{"formula": "Sc5Pd2As", "sg": "Fmmm, #69", "case": "neutral As antisite on the Pd site, 32-atom simulation cell, with respect to the elemental phases", "xc": "BEEF-vdW", "remark": "doubtful: it includes the strain energy of another functional's geometry", "formation energy [eV]": -0.7}
{"formula": "Sr2Pd3AgBi4", "sg": "P-4m2", "case": "neutral O interstitial, 30-atom cell, from the pure elements", "xc": "DFT (PBEsol)", "formation energy [eV]": -1.8}
{"formula": "CdTiO3", "sg": "Pmc21, #26", "case": "neutral Ti-site vacancy, 40-atom simulation cell, with respect to the elemental phases", "xc": "DFT (LDA)", "remark": "doubtful: it includes the strain energy of another functional's geometry", "formation energy [eV]": 15.8}
{"formula": "PdNi7", "sg": "Fm-3m, #225", "case": "neutral Ni-site vacancy (next to 12 Ni), 32-atom cell, Ni-rich growth conditions", "xc": "DFT (PBEsol)", "formation energy [eV]": 1.8}
{"formula": "ordered GaP0.25As0.75", "sg": "P-4m2, #115", "case": "neutral P antisite on the As site (site 2 of 2), 32-atom simulation cell, with respect to the elemental phases", "xc": "DFT (LDA)", "remark": "doubtful: it includes the strain energy of another functional's geometry", "formation energy [eV]": -0.1}
{"formula": "MgIrRhAl", "sg": "F-43m, #216", "case": "neutral Al antisite on the Rh site, 32-atom simulation cell, with respect to the elemental phases", "xc": "DFT (LDA)", "remark": "doubtful: it includes the strain energy of another functional's geometry", "formation energy [eV]": 0.7}
{"formula": "Na2AcYS4", "sg": "P2/m", "case": "neutral S vacancy (next to 1 Ac, 3 Na and 2 Y), 32-atom cell, from the pure elements", "xc": "hybrid DFT (HSE06)", "remark": "doubtful: it includes the strain energy of another functional's geometry", "formation energy [eV]": 4.9}
{"formula": "Ca2Ir4ZnGe3", "sg": "P-4m2, #115", "case": "neutral Ge antisite on the Ir site (site 2 of 3), 30-atom simulation cell, with respect to the elemental phases", "xc": "PET-OMAD-S (machine-learned potential)", "formation energy [eV]": 1.6}
{"formula": "Pd15CuIn4", "sg": "P4/mmm, #123", "case": "neutral In-site vacancy (site 2 of 2), 40-atom simulation cell, with respect to the elemental phases", "xc": "SG4", "remark": "doubtful: it includes the strain energy of another functional's geometry", "formation energy [eV]": 3.9}
{"formula": "Ba2InTe4", "sg": "P21/m", "case": "neutral In vacancy, 28-atom cell, from the pure elements", "xc": "r2SCAN+D4", "remark": "doubtful: it includes the strain energy of another functional's geometry", "formation energy [eV]": 3.2}
{"formula": "ordered AlTeCl0.5Br0.5", "sg": "Cm, #8", "case": "neutral Cl-site vacancy, 36-atom simulation cell, with respect to the elemental phases", "xc": "DFT (LDA)", "remark": "doubtful: it includes the strain energy of another functional's geometry", "formation energy [eV]": 3.6}
{"formula": "PdSnSe3", "sg": "C2/m, #12", "case": "neutral Sn-site vacancy, 30-atom simulation cell, with respect to the elemental phases", "xc": "DFT (r2SCAN)", "remark": "doubtful: it includes the strain energy of another functional's geometry", "formation energy [eV]": 3.1}
{"formula": "ordered Cd0.625Zn0.375Se0.25Te0.75", "sg": "R3m, #160", "case": "neutral interstitial Se, 48-atom simulation cell, with respect to the elemental phases", "xc": "hybrid DFT (HSE06)", "remark": "doubtful: it includes the strain energy of another functional's geometry", "formation energy [eV]": 0.9}
{"formula": "Fe2Ni7", "sg": "P-31m, #162", "case": "neutral Ni-site vacancy (next to 6 Fe and 6 Ni), 27-atom cell, Ni-rich growth conditions", "xc": "hybrid DFT (HSE06)", "remark": "doubtful: it includes the strain energy of another functional's geometry", "formation energy [eV]": 1.4}
{"formula": "AlSnS2", "sg": "R-3m, #166", "case": "neutral Al antisite on the Sn site, 28-atom simulation cell, with respect to the elemental phases", "xc": "DFT (PBEsol)", "formation energy [eV]": 0.3}
{"formula": "Hf2NbAg", "sg": "P4/mmm", "case": "neutral Hf vacancy, 32-atom cell, from the pure elements", "xc": "optB88-vdW", "remark": "doubtful: it includes the strain energy of another functional's geometry", "formation energy [eV]": 2.7}